TiNbSbO6 (Cc, #9) by the study of doping limits (r2SCAN, against HSE06's band edges) -> VBM-referenced Fermi energy at the hole-doping limit 1.74 eV
Ho2RuIr3 (P63/mmc), (11-22) surface by r2SCAN -> surface energy γ 2.2 J m-2
KNF5 (P-1, #2) by r2SCAN -> volume per atom 17 A^3/atom
dolomite-type barium titanium borate (R-3, #148) by r2SCAN -> elastic shear modulus 47 GPa, tensile modulus 124 GPa